Computed values

[RPBE-D3//r²SCAN+rVV10] atomic Cl adsorbed on amorphous SiO2 with 4.1 Si-CH3 per nm², coverage 0.69 per nm², reacted: on 1 Si, CH3 came loose from the slab, and in the surface 1 Si-C bond opened (remark: not checked against measurements; one small patch, and a learned potential made the glass; other products may be lower): reactive adsorption energy from the gas (negative if exothermic) = -1.11 eV